DFT results

Al adatom on single-layer 1T-SnS2, unreacted with the surface by rev-vdW-DF2 (remark: the same calculation in r2SCAN+rVV10 missed its lab check; the intact adatom is only metastable) -> binding energy against the free atom (positive if bound) 2.72 eV
isolated Sn adatom on the clean p(2×2) buckled-dimer Ge(100) surface, unreacted with the surface by HSE06+D3(BJ)//r2SCAN+rVV10 (remark: the same calculation in r2SCAN+rVV10 missed its lab check) -> binding energy against the free atom (positive if bound) 3.21 eV
a single Ti adatom on bare β-Si3N4(0001), including any reaction with the surface by rev-vdW-DF2 (remark: the same calculation in r2SCAN+rVV10 missed its lab check; it reacts with the surface, and a lower structure may well be missing; the surface is metastable, as it has a lower form) -> binding energy against the free atom (positive if bound) 7.78 eV
single Bi adatom on a free monolayer of MoS2, with one top S in 16 missing, unreacted with the surface by rev-vdW-DF2 (remark: the same calculation in r2SCAN+rVV10 missed its lab check) -> binding energy against the free atom (positive if bound) 3.14 eV
single Pt adatom on bare rutile TiO2(110), unreacted with the surface by r2SCAN+rVV10 (remark: this method missed its lab check; depends on the slab's thickness) -> binding energy against the free atom (positive if bound) 2.57 eV
Pt/TiC(100) (single adatom, bare surface), unreacted with the surface by r2SCAN+rVV10 (remark: this method missed its lab check) -> binding energy against the free atom (positive if bound) 4.85 eV
isolated Fe adatom on the clean p(2×2) buckled-dimer Si(100) surface, unreacted with the surface by rev-vdW-DF2 (remark: the same calculation in r2SCAN+rVV10 missed its lab check; an atom lies within the surface; the intact adatom is only metastable) -> binding energy against the free atom (positive if bound) 3.92 eV
single Sb adatom on bare CoSi2(111), ending in a Si-Co-Si trilayer, unreacted with the surface by RPBE (remark: the same calculation in r2SCAN+rVV10 missed its lab check) -> binding energy against the free atom (positive if bound) 3.28 eV